Compound  Symmetry  Case  Theory  Remark  Result
trigonal LN  -  Pt<sub>Nb</sub>, under the most favourable growth conditions for the dopant, Δμ_Pt = -0.03 eV and Δμ_Nb = -7.72 eV relative to the elemental phases  r2SCAN with HSE06 band edges  not checked against measurements  formation energy with Fermi level at valence band top (charge +4) -2.28 eV; formation energy with Fermi level at valence band top (charge +3) -1.76 eV; formation energy with Fermi level at valence band top (charge +2) -1.08 eV; formation energy with Fermi level at valence band top (charge +1) 0.33 eV; formation energy with Fermi level at valence band top (charge 0) 1.98 eV; formation energy with Fermi level at valence band top (charge -1) 3.88 eV
monoclinic Al<sub>7</sub>BN<sub>8</sub>  #8  Ar<sub>i</sub>, ordered alloy, at the chemical-potential limit that minimizes the defect formation energy, μ_Ar = 0 eV referenced to the element  r2SCAN with HSE06 band edges  a lower state may be missing; not checked against measurements  formation energy with Fermi level at valence band top (charge 0) 8.09 eV; formation energy with Fermi level at valence band top (charge -1) 11.92 eV; formation energy with Fermi level at valence band top (charge -2) 16.11 eV; formation energy with Fermi level in mid gap 8.09 eV
cubic ordered ZnSe<sub>0.25</sub>S<sub>0.75</sub>  #215  F<sub>i</sub>, ordered alloy, at the chemical-potential limit that minimizes the defect formation energy, μ_F = -3.05 eV referenced to the element  r2SCAN with HSE06 band edges  a lower state may be missing; not checked against measurements  formation energy with Fermi level at valence band top (charge +1) 1.57 eV; formation energy with Fermi level at valence band top (charge -1) 2.25 eV; formation energy with Fermi level in mid gap 0.73 eV
orthorhombic silicon carbodiimide nitride  #41  H<sub>N</sub>, 8b site, 1 C neighbours, mean distance 1.21 Å, μ<sub>i</sub> = μ<sub>i</sub>(elemental phase)  HSE06 hybrid DFT  not checked against measurements  formation energy with Fermi level at valence band top (charge +2) -0.08 eV; formation energy with Fermi level at valence band top (charge -3) 17.10 eV